Simulation summary

When a 5-layer stack of WSe2 in AbA BcB CbC BaB AbA stacking (sites lettered from the bottom, anions in capitals) is calculated with optB86b-vdW (remark: not checked against measurements), the lattice parameter fixed to that of the isolated monolayer is 3.297 Å, the per-interface interlayer cohesive energy is 25.13 meV/Å², the potential step ΔV (upper minus lower vacuum) is -101.6 mV and the OOP 2D polarization (positive when pointing up) is -0.900 pC/m.
We ran LDA on an antiparallel bilayer of MoS2 sliding from AbA BaB to AbA CbC stacking (sites lettered from the bottom, anions in capitals) (remark: not checked against measurements) and found that its lattice parameter fixed to that of the isolated monolayer is 3.120 Å, its E_barrier for sliding from AbA BaB is 30.62 meV per unit cell, its interlayer sliding barrier per unit area starting from the AbA BaB configuration is 3.631 meV/Å², its sliding energy barrier from AbA CbC stacking is 4.35 meV per unit cell and its ideal interlayer shear strength for sliding from AbA BaB stacking is 787 MPa.